First-principles data

Formula  System  Method  Remark  VBM depth below vacuum [eV]
tungsten ditelluride  2D sheet, ε_biax = +0.5% in plane  HSEsol  doubtful: the step to a band edge, which was taken from another method's bands, may not hold here  5.12
lead(II) oxide  2D sheet, ε_biax = +0.75% in plane  DFT (PBE)  -  4.47
TiSeTe  2D sheet, lattice parameters set to HfSeTe values  revPBE  doubtful  4.70
ordered InTa0.5Nb0.5P2Br2  2D sheet  HSE06@PBE  doubtful  6.08
MoO3  sheet, +1.5% biaxial strain in its plane  hybrid DFT (HSE06)  -  9.65
Sb3GaSe4Te2  2D sheet, ε_biax = +3% in plane  RPBE+D3  doubtful  4.70
BiSnSbTe4  2D sheet, uniaxial strain εyy = +1%, y in-plane and ⊥ shortest lattice vector  HSE06@PBE  -  5.19
ordered Hf0.5Ti0.5AsBr  2D sheet, ε_biax = +1% in plane  PBE+U  doubtful  5.13
indium monosulfide  2D sheet, εyy = +1.5%, other strain components zero, y in-plane and ⊥ shortest lattice vector  HSE06@PBE  -  6.85
PtNiO4  2D sheet  DFT (r2SCAN)  -  7.64
SnSSe  2D sheet  hybrid DFT (HSE06)  doubtful  6.83
Sn2BiPCl2  sheet  DFT (PBEsol)  doubtful  4.55
ordered HfS1.5Se0.5  2D sheet, uniaxial strain εyy = +3%, y in-plane and ⊥ shortest lattice vector  DFT (PBE)  -  6.00
BiSb3S6  sheet, -0.8% biaxial strain in its plane  hybrid DFT (HSE06)  doubtful: the step to a band edge, which was taken from another method's bands, may not hold here  5.98
BiSb3Te6  sheet  LAK  -  4.95
BiSbSe3  sheet  PBE+D3  -  5.52
BiAsN2F2  2D sheet  r2SCAN+rVV10  -  6.23
Sc2SeTe2  2D sheet, uniaxial strain εyy = -2.4%, y in-plane and ⊥ shortest lattice vector  DFT (PBEsol)  doubtful  5.16
ordered CdS0.5Se0.5  2D sheet  DFT (LDA)  doubtful  4.98
Bi2Te2Se  2D sheet  DFT (PBEsol)  -  5.43
SnBi2Te4  sheet  hybrid DFT (HSE06)  -  5.36
GaSbSeTe2  2D sheet  DFT (PBEsol)  doubtful  4.62
NiSnBr4  2D sheet  HSE03  -  6.06
Pt3TeS2Se3  2D sheet  DFT (PBEsol)  -  5.70